First-principles data

CoSe [P63/mmc], +1.5% uniaxial strain along [0001], other dimensions held
functional: LDA
electronic DOS in a window of about ±0.2 eV centered on the Fermi energy: 0.964 states/eV per atom

face-centered cubic Sc
functional: GGA-PBEsol
electronic DOS in a window of about ±0.2 eV centered on the Fermi energy: 1.836 states/eV per atom
Fermi velocity averaged over the Fermi surface: 2.743 10⁵ m/s
polycrystalline shear modulus in the Voigt-Reuss-Hill approximation: 25.05 GPa
isotropic Young's modulus in the Voigt–Reuss–Hill (VRH) scheme: 65.10 GPa
elastic stiffness c11: 74.11 GPa
elastic stiffness c12: 44.00 GPa
observed: Sc (P63/mmc): shear modulus 29.4 GPa (298 K); Sc (α, P63/mmc): Young's modulus 74.4 GPa (300 K)

SnTaS$_4$, free-standing 2D crystal
functional: GGA-PBEsol
remark: doubtful
electronic DOS in a window of about ±0.2 eV centered on the Fermi energy: 0.213 states/eV per atom

ordered Ta$_{0.4}$Nb$_{0.6}$N [R$\bar{3}$m], under 5 GPa
functional: GGA-PBE
electronic DOS in a window of about ±0.2 eV centered on the Fermi energy: 0.452 states/eV per atom

Nb$_2$HfSi$_3$ [Cmmm]
functional: LAK
electronic DOS in a window of about ±0.2 eV centered on the Fermi energy: 0.441 states/eV per atom

ZrCu [Cm], (001)-plane biaxial strain: +0.5%
functional: r²SCAN
electronic DOS in a window of about ±0.2 eV centered on the Fermi energy: 0.888 states/eV per atom
ΔE vs. the undeformed cell: 0.400 meV atom⁻¹
average in-plane stress (σ$_{xx}$ + σ$_{yy}$)/2 (tensile > 0): 0.764 GPa

NiPtTi$_2$Si$_4$ [Pm], +1.6% biaxial strain in (001), no Poisson relaxation
functional: GGA-PBE
electronic DOS in a window of about ±0.2 eV centered on the Fermi energy: 0.399 states/eV per atom
ΔE vs. the undeformed cell: 6.149 meV atom⁻¹
average in-plane stress (σ$_{xx}$ + σ$_{yy}$)/2 (tensile > 0): 4.513 GPa

Ga$_2$S$_2$Se [P$\bar{3}$m1], at the lattice parameters of Al$_2$S$_2$Se
functional: r²SCAN+D3(BJ)-ATM
electronic DOS in a window of about ±0.2 eV centered on the Fermi energy: 0.147 states/eV per atom

NiCo$_3$Si$_4$ [R3], under 1.5 GPa
functional: GGA-PBE
electronic DOS in a window of about ±0.2 eV centered on the Fermi energy: 0.388 states/eV per atom

Pb$_2$CGe [P$\bar{4}$m2]
functional: GGA-PBE
electronic DOS in a window of about ±0.2 eV centered on the Fermi energy: 0.336 states/eV per atom

WNbCN [Pmm2], (010)-plane biaxial strain: -4.5%
functional: rev-vdW-DF2
electronic DOS in a window of about ±0.2 eV centered on the Fermi energy: 0.133 states/eV per atom
ΔE vs. the undeformed cell: 114.6 meV atom⁻¹
average in-plane stress (σ$_{xx}$ + σ$_{yy}$)/2 (tensile > 0): -38.97 GPa

Cu3GaN [Pm-3m]
functional: AM05
electronic DOS in a window of about ±0.2 eV centered on the Fermi energy: 0.363 states/eV per atom

L12 NiFe$_3$ [Pm$\bar{3}$m], under uniaxial strain of +1% in the [001] direction, other dimensions fixed
functional: GGA-PBEsol
electronic DOS in a window of about ±0.2 eV centered on the Fermi energy: 1.410 states/eV per atom
Fermi velocity averaged over the Fermi surface: 2.597 10⁵ m/s
electron spin polarization in an energy window around E$_F$: 12.09 %
largest single-site spin moment (m$_{max}$): 1.876 Bohr magnetons
ΔE vs. the undeformed cell: 0.677 meV atom⁻¹
σ (uniaxial, tension positive): 2.340 GPa

InAuLi$_2$ [F$\bar{4}$3m]
functional: LDA
electronic DOS in a window of about ±0.2 eV centered on the Fermi energy: 0.303 states/eV per atom
Fermi velocity averaged over the Fermi surface: 10.56 10⁵ m/s

Pt$_2$IrMo$_3$Si$_3$ [P3m1]
functional: GGA-PBE
electronic DOS in a window of about ±0.2 eV centered on the Fermi energy: 0.429 states/eV per atom

rock salt VN
functional: PW91
electronic DOS in a window of about ±0.2 eV centered on the Fermi energy: 0.810 states/eV per atom
Fermi velocity averaged over the Fermi surface: 4.441 10⁵ m/s